Compound & Symmetry & System & Functional & Remark & Formation energy with Fermi level in mid gap [eV] \\
\hline
SrAl2GeO6 & C2/c & Ga_Ge defect, in the growth limit that most favours this defect & r2SCAN with HSE06 band edges & further charges may be stable & 0.98 \\